Computed values

SnC2 [Pa-3] was studied in DFT (PBEsol), where its formation energy equals 1.06 eV/atom.

Within r2SCAN+rVV10, rhombohedral GeSe is found to have a formation energy of -0.18 eV/atom. Experimentally, GeSe (Pnma) has a formation enthalpy of -50.3 kJ/mol (298.15 K).

Within DFT (r2SCAN), NaZnSb [Pbca, orthorhombic] is found to have a formation energy of -0.41 eV/atom.

Within r2SCAN+U, Na6Cu3MnTi2O12 [C2/m, monoclinic] is found to have a formation energy of -2.00 eV/atom.

Tl5VO5 [P2_1, monoclinic] was studied in r2SCAN+rVV10, where its formation energy equals -1.40 eV/atom.

Within hybrid DFT (HSE06), spinel CdAl2S4 is found to have a formation energy of -1.10 eV/atom.

Within r2SCAN+rVV10, InSn2Sb [I-42d, tetragonal] is found to have a formation energy of 0.01 eV/atom.

Within DFT (r2SCAN), PtBe3Al2 [R3m, rhombohedral] is found to have a formation energy of -0.24 eV/atom.